DFT results

formula  symmetry  functional  result
BaLa5Ga3  P4  DFT (r2SCAN)  computed bandgap 0.00 eV
Ag4RuO5  P-1  hybrid DFT (HSE06)  site magnetic moment (max.) 1.41 Bohr magnetons; magnetization 0.00 T; FM stabilisation energy against the most favourable competing order -39 meV per magnetic atom
Ti4Te5  P1  r2SCAN+rVV10  site magnetic moment (max.) 1.19 Bohr magnetons; magnetization 0.00 T; FM stabilisation energy against the most favourable competing order -32 meV per magnetic atom
ScMgCrH6  F-43m  DFT (r2SCAN)  volume per atom 7.8 Å3/atom
Lu2RuO6  P212121  DFT (r2SCAN)  crystallographic density Dx 8.25 g/cm^3; signed distance to the hull of all other phases (positive above) 33 meV per atom; E_coh per atom 6.11 eV per atom
FeGa2Al  P2/m  DFT (r2SCAN)  crystallographic density Dx 5.98 g/cm^3; signed distance to the hull of all other phases (positive above) -5 meV per atom; E_coh per atom 3.63 eV per atom
Hf5GaAs3  P63/mcm  DFT (r2SCAN)  formation energy -0.81 eV per atom
FeMoF6  Imma  r2SCAN+U  crystallographic density Dx 2.89 g/cm^3
Co2Fe4O9  P-3c1  DFT (r2SCAN)  G-modulus 97 GPa; E-modulus 254 GPa
RbSbO3  P-31c  hybrid DFT (HSE06)  computed direct band gap 4.57 eV
W5O2N6  P63mc  hybrid DFT (HSE06)  elastic modulus E at the HSE06 level 344 GPa; shear modulus calculated with the HSE06 hybrid functional 133 GPa; HSE06 bulk modulus 278 GPa; characteristic acoustic impedance 73.4 MRayl
Au5BO4  P2/c  DFT (r2SCAN)  crystallographic density Dx 12.36 g/cm^3; signed distance to the hull of all other phases (positive above) 62 meV per atom; E_coh per atom 4.10 eV per atom; density of states at the Fermi energy 0.11 per eV per atom